Compound  Space group  Case  Theory  Surface energy [J/m^2]
PtNi2  I4/mmm  (110) surface, 5.6 Å film  GGA-PBEsol  2.4
Ba1 O6 Sr1 Ti1 Zr1 (100) surface  I-4  5.7 Å slab  GGA-PBEsol  0.9
Bi1 Na1 O2 (001) surface  C2/c  9.6 Å slab  GGA-PBE  0.3
Mo1 P2 (100) surface  C2/m  14.7 Å slab  GGA-PBEsol  1.7